First-principles data

Calculations on TaNb2N3 [Pmn21, No. 31] (biaxial ε_∥ = +1.6%, (001) plane) with PET-OMAD-S (machine-learned potential) yield a cell volume per atom of 10.9 Å3/atom.